Ti3ReS8 (P-6m2, #187), at 0.5 GPa
functional: rev-vdW-DF2
V/N: 18.4 Å^3/atom